Calculated properties

Compound, Space group, Case, Theory, Remark, Result
B2 FeCo(110), "Pm-3m, no. 221", "outermost layer FeCo, subsurface FeCo", r2SCAN, -, E_surf 2.67 J/m²
Cu2HgGeTe2Se2, "C2, no. 5", "tellurium-site vacancy, under the most favorable growth conditions for the defect", r²SCAN+rVV10 with HSE06 band edges, -, defect formation energy at the valence band maximum (q = 0) 1.55 eV
neptunium tetraboride(100), "P4/mbm, no. 127", "outermost layer NpB, subsurface B", r2SCAN, -, m_loc of the uppermost Np sites 3.49 Bohr magnetons
chalcopyrite copper gallium sulfide, -, gallium self-interstitial, r²SCAN with HSE06 band edges, -, "no-phonon line energy for hole trapping by the defect in charge state -1 1.37 eV; structural relaxation energy after a defect of charge -1 captures a hole 0.39 eV; mean phonon energy ħω for hole capture at q = -1 17 meV; HR factor S, lower limit (h⁺ capture, charge state -1) 22.7; ΔEb (classical, nonradiative hole capture, q = -1) 0.62 eV; peak emission energy Eem for hole capture at charge -1 (if radiative) 0.98 eV"
La4S3, "R-3m, no. 166", -, r²SCAN+rVV10, -, energy of exfoliation 89.9 meV Å⁻²; exfoliation energy per atom 188 meV atom⁻¹; exfoliation energy relative to a lower-energy bulk stacking 96.3 meV Å⁻²; N(EF) of the monolayer 0.44 per eV per atom; work function of the layer 3.23 eV
LaPd2Ge(101), "Pnma, no. 62", "outermost layer La, subsurface La and Ge", r2SCAN, -, direction-averaged surface stress (tensile positive) 1.2 N/m
GaCrTaO6, "P4_2nm, no. 102", -, r2SCAN, -, Cr spin moment magnitude (with SOC) 1.72 Bohr magnetons; total spin moment (SOC included) 2.00 μB per formula unit
α-GeTe, R3m, "Dy on Ge's site, in the growth that favours it most", r²SCAN+rVV10 with HSE06 band edges, further charges may be stable, E_form (EF at midgap) 1.10 eV
Sr3SiO, Pnma, O vacancy, DD-RSH-CAM, further charges may be stable, donor level (+1/0) above Ev 0.42 eV; donor level (+1/0) below Ec 0.23 eV
calcite-type ScBO3, R-3c, "C on O's site, in the growth that favours it most", r²SCAN with HSE06 band edges, -, defect formation energy at the valence band maximum (q = +4) -5.11 eV; defect formation energy at the valence band maximum (q = +3) -3.70 eV; defect formation energy at the valence band maximum (q = +2) -1.72 eV; defect formation energy at the valence band maximum (q = +1) 1.26 eV; defect formation energy at the valence band maximum (q = -1) 8.09 eV; defect formation energy at the valence band maximum (q = -2) 12.61 eV
RuMo2Se4, "P-1, no. 2", "arsenic on the selenium site, lattice site 2i, frac. coords [0.12, 0.28, 0.88]", r²SCAN with HSE06 band edges, -, acceptor level (0/−1) above Ev 0.16 eV; acceptor level (0/−1) below Ec 0.76 eV
HgBeS2(101), "I-42d, no. 122", "outermost layer half a layer of S, subsurface Hg, from the bulk band edges", HSE06, -, electron affinity 4.48 eV
alpha-Al2O3, R-3c, Si on Al's site next to Si on Al's site, r2SCAN, -, minimum computed energy of the pair at 3.85 Å relative to the pair at its shortest separation (total charge +2) -0.11 eV
defect chalcopyrite zinc aluminum selenide, -, "zinc-site vacancy, under the most favorable growth conditions for the defect", r²SCAN with HSE06 band edges, -, defect formation energy at the valence band maximum (q = +2) 1.12 eV; defect formation energy at the valence band maximum (q = -1) 2.51 eV; defect formation energy at the valence band maximum (q = -2) 4.00 eV
L12 scandium trialuminide, -, dilute solid solution of arsenic, r2SCAN, it replaces Al, enthalpy of dissolution per solute atom at saturation 1.64 eV; volume change 0.8 Å³ per solute atom
CsCl-type RuSi, Pm-3m, "(110) surface, ending in RuSi over RuSi", r2SCAN, -, workfunction 4.97 eV
RuGa2, Fddd, "(001) surface, ending in RuGa2 over RuGa2, from the bulk band edges", r2SCAN, -, valence band maximum below the vacuum level 4.10 eV
Bi2IrO6, Pc, "(100) surface, ending in half a plane of O over O, Ir, O, O and Bi and, on the other side, ending in half a plane of O over Bi", r2SCAN, -, surface energy averaged over both terminations 1.06 J/m²; mean direction-averaged surface stress (tensile positive) -0.1 N/m
Ca3Cu2Al7, R-3m, "(10-11) surface, ending in half a plane of Ca over Al, Ca and Cu", r2SCAN, -, direction-averaged surface stress (tensile positive) 1.1 N/m
YNiPb, Pnma, "(001) surface, ending in Y over NiPb", r2SCAN, -, E_surf 1.33 J/m²
SrCaNi3, "P3m1, no. 156", -, r²SCAN+rVV10, -, energy of exfoliation 57.0 meV Å⁻²; exfoliation energy per atom 160 meV atom⁻¹; N(EF) of the monolayer 0.67 per eV per atom; vacuum level difference between the two sides of the monolayer 0.01 eV; net magnetic moment of the monolayer 1.02 μB per formula unit
Ca4LaO(BO3)3, Cm, "N on O's site, site 4b at 0.32 0.27 0.95", r²SCAN with HSE06 band edges, -, donor level (+1/0) above Ev 0.72 eV; donor level (+1/0) below Ec 5.34 eV; acceptor level (0/−1) above Ev 2.52 eV; acceptor level (0/−1) below Ec 3.54 eV
La2MgZnS5, Cmc21, "(100) surface, ending in La2MgZnS5 over La2MgZnS5", r2SCAN, -, outward displacement of the outermost La atoms relative to the slab centre -0.24 angstrom; outward displacement of the outermost Mg atoms relative to the slab centre -0.51 angstrom; outward displacement of the outermost Zn atoms relative to the slab centre -0.29 angstrom
Zr6SiSb2(10-10), "P-62m, no. 189", "outermost layer Zr, subsurface Sb", r2SCAN, -, workfunction 3.75 eV